* TiO2(101) (anatase, initially bare) after HF adsorption to a surface coverage of 0.9 per square nanometer, 1.16 nm² surface cell: r2SCAN+rVV10 (remark: from a provisional projection) mean ICOHP of the intact back bonds to Ti before the modification (surface O bonded to 1 H of the added atoms) -5.92 eV, mean ICOHP of the intact back bonds to Ti after the modification (surface O bonded to 1 H of the added atoms) -3.54 eV